Simulation summary

RPBE on r2SCAN geometries predicts that amorphous Ru₅₀Ti₅₀ with one Ti atom replaced by Zn (mean over sites) (remark: the same calculation in r2SCAN missed its lab check; a learned potential made the glass; only 1 site gave a value; sites were chosen for an easy hop of the host's atom) has an activation energy of the vacancy hop relative to Ti's own (barrier difference less binding) of -0.08 eV.
RPBE on r2SCAN geometries predicts that amorphous TiB₂ with one Ti atom replaced by Bi (mean over sites) (remark: not checked against measurements; a learned potential made the glass; some hops differ from the host atom's; only 2 sites gave a value; sites were chosen for an easy hop of the host's atom) has an activation energy of the vacancy hop relative to Ti's own (barrier difference less binding) of -0.86 eV.